We ran r2SCAN+rVV10 on a Cl atom (bonded to Ga of the surface) of the adsorbed product of the step TiCl4 → TiCl3* + Cl* on clean GaAs(110) slab (surface concentration Γ = 0.74 nm⁻²) (remark: the product may have lower forms) and found that its d(Cl–Ga_surf) is 2.19 angstrom and its vertical distance above the highest heavy atom of the adsorbate-free surface is 1.5 angstrom. We ran RPBE+D4 on Al replacing Si at the CoSi2(111)/graphene-bilayer coincidence interface (Si-terminated CoSi2) (one solute per 1.10 nm² of interface, 3:7 surface-cell match, rotation angle 10.9°, graphene under 0.1% and 0.1% in-plane strain) (remark: not checked against measurements; an idealized interface, with no sites tried inside the graphene) and found that its segregation energy at the most stable site, relative to a substitutional site in bulk CoSi2 (negative = favorable segregation) is -0.07 eV. When W48N12O40 (amorphous) (liquid-quenched) is calculated with DFT-PBEsol (remark: a learned potential made the glass), the typical N–N nearest-neighbor distance is 2.85 angstrom, the typical distance from N to its nearest O neighbor is 2.62 angstrom, the typical distance from N to its nearest W neighbor is 1.95 angstrom, the typical O–O nearest-neighbor distance is 2.54 angstrom, the typical distance from O to its nearest W neighbor is 1.94 angstrom and the typical W–W nearest-neighbor distance is 2.60 angstrom. We ran r2SCAN on HSE06 geometries on an oxygen–oxygen defect pair (O_i–O_i) in hexagonal La2O3 in P-3m1 (charge -1, spin 1/2, about C1 symmetry, nucleus: O with 6 O at 2.41 to 2.65 Å and 6 La at 2.53 to 2.72 Å, part of the defect and with the most spin) (remark: this charge is never the stable one) and found that its quadrupolar coupling constant χ of oxygen-17 is -12.4 MHz and its net unpaired spin inside the atomic Voronoi polyhedron is 0.698 electrons. We ran TASK on a Ge dangling bond (backed by three Ge) with added F near the nitrided GeO2/Ge(001) interface (depth in Ge = 0.9 Å, relative to interface 2) (remark: one site in one model; a metastable level in HSE06; a lower structure may be missing; the defect moves or rebonds away from this site; the same calculation in HSE06 missed its lab check) and found that its (-1/-2) charge transition level above the Ge VBM is 0.40 eV. We ran LAK on r2SCAN geometries on an O atom (bonded to 1 In and 3 Zn; 3.40 Å from the defect) at interstitial H (charge -1; as a hydroxyl; nearest metals Zn at 2.4 Å, Zn at 2.5 Å, Zn at 2.5 Å, Zn at 2.5 Å and In at 3.1 Å) in amorphous InZnO_x (In/Zn = 1/2) (remark: such values missed their lab check; a learned potential made the glass; it may ionize in a larger cell; metals trap two of the electrons, and in HSE06 such forms are almost never as stable as charge +1; includes a lasting rearrangement of the glass) and found that its ¹⁷O quadrupolar coupling constant C_Q is 1.62 MHz. We ran HSE06-D3//r2SCAN+rVV10 on ZnEt2 adsorbed on diamond(111), with one H on each top C atom (coverage 1.14 per nm², intact) (remark: not checked against measurements) and found that its electronic adsorption energy ΔE_ads, exothermic negative is -0.53 eV. When a metal with a share of the trapped electrons at an O vacancy holding one H (charge -1; with two electrons trapped on metals) in amorphous In-Ga oxide (In:Ga = 3:1) is calculated with DFT-r2SCAN (remark: such values missed their lab check; a learned potential made the glass; most sites may ionize in a larger cell; some sites aren't minima in HSE06; some sites include a lasting rearrangement of the glass; most sites are probably less stable than at charge +1), the mean absolute ⁷¹Ga NQCC (C_Q) across 8 sites where that atom is Ga is 23.6 MHz, the min abs(C_Q) of ⁷¹Ga for 8 sites with Ga as that atom is 14.0 MHz, the ⁷¹Ga QCC magnitude (C_Q), max. of 8 sites where the metal is Ga is 35.8 MHz and the 1σ spread in the absolute ⁷¹Ga quadrupole coupling constant C_Q across 8 sites where the atom is Ga is 7.5 MHz.